Calculated properties

La₂NiGe₂ (C2/m, no. 12), element: Ni by r2SCAN, initial state alone => mean initial-state estimate of the Ni 2p3/2 binding energy 852.53 eV, range of the initial-state estimates of Ni 2p3/2 over the sites 0.00 eV